wurtzite AlN [P63mc], B on Al's site next to Zr on Al's site, charge 0, spin 1/2, about C1 symmetry, nucleus: N with 4 Al at 1.90 to 1.92 Å, 3.5 Å from the atom with the most spin / PBEsol on HSE06 geometries / ¹⁴N isotropic hyperfine coupling constant: 9.31 MHz / dipolar hyperfine coupling T of ¹⁴N (A∥ = A_iso + 2T): 0.49 MHz / e²Qq/h (¹⁴N): 0.40 MHz / spin-up minus spin-down electron count in the atom's Voronoi cell: 0.025 electrons
wurtzite GaN [P63mc, No. 186], (Be_Ga–Be_Ga) defect complex, charge -1, spin 1/2, about Cs symmetry, nucleus: N with 1 Be at 1.77 Å and 2 Ga at 1.94 Å, with the most spin / DD-PBE0 on HSE06 geometries / ¹⁴N isotropic hyperfine coupling constant: 24.9 MHz / dipolar hyperfine coupling T of ¹⁴N (A∥ = A_iso + 2T): 36.6 MHz / e²Qq/h (¹⁴N): 4.66 MHz / spin-up minus spin-down electron count in the atom's Voronoi cell: 0.798 electrons
β-N4Si3, Ag_Si defect, charge 0, spin 3/2, about Cs symmetry, nucleus: N with 2 Si at 1.67 to 1.68 Å and 1 Ag at 2.01 Å, 3.35 Å from the atom with the most spin, mean of 2 alike / DFT-HSE06 / ¹⁴N isotropic hyperfine coupling constant: 7.34 MHz / dipolar hyperfine coupling T of ¹⁴N (A∥ = A_iso + 2T): 3.54 MHz / e²Qq/h (¹⁴N): -2.21 MHz / electric field gradient asymmetry parameter: 0.88 / spin-up minus spin-down electron count in the atom's Voronoi cell: 0.300 electrons / s-projected spin magnetization within the atom's PAW sphere: 0.011 electrons
h-BN [P63/mmc], C on B's site next to Mg on B's site, at the measured lattice, charge -1, spin 1/2, about C1 symmetry, nucleus: N with 1 C at 1.43 Å and 2 B at 1.44 to 1.51 Å, 1.43 Å from the atom with the most spin / DD-PBE0 on HSE06 geometries (remark: this charge is never the stable one) / ¹⁴N isotropic hyperfine coupling constant: -5.95 MHz / dipolar hyperfine coupling T of ¹⁴N (A∥ = A_iso + 2T): 0.38 MHz / e²Qq/h (¹⁴N): 2.33 MHz / spin-up minus spin-down electron count in the atom's Voronoi cell: 0.011 electrons